First-principles data

Task: estimate the r²SCAN result for Hf3Sn3N8 (space group P-6).
Answer: G_Hill 24.37 GPa, Young's modulus E in the Hill approximation 68.74 GPa, c11 142.1 GPa, c12 123.2 GPa and c13 94.12 GPa

Task: estimate the LDA result for Sc2InN3 (space group P-3m1).
Answer: G_Hill 133.5 GPa, Young's modulus E in the Hill approximation 331.8 GPa, c11 425.2 GPa, c12 121.0 GPa and c13 110.9 GPa

Q: What does GGA-PBEsol give for rhombohedral NaNbO3 (space group R3c, No. 161)?
A: The G_Hill is 52.45 GPa, the Young's modulus E in the Hill approximation is 136.7 GPa, the c11 is 210.4 GPa, the c12 is 75.17 GPa and the c13 is 68.16 GPa.

Q: What does MACE-MPA-0 (machine-learned potential) give for tetragonal YAlN2 (space group P4/mmm, No. 123)?
A: The G_Hill is 111.4 GPa, the Young's modulus E in the Hill approximation is 273.9 GPa, the c11 is 343.3 GPa, the c12 is 68.71 GPa, the c13 is 101.7 GPa and the c33 is 287.6 GPa.